Computed values

We ran r2SCAN+rVV10 on aniline adsorbed on Si(111), with one OH on each top Si atom (coverage 0.87 per nm², intact) (remark: an idealized termination) and found that its E_def(surface) is 0.22 eV, its ΔE_def of the adsorbate is 0.02 eV, its ΔE_int of the deformed adsorbate and slab is -1.08 eV and its dispersion component of the adsorption energy from the nonlocal correlation functional is -0.30 eV.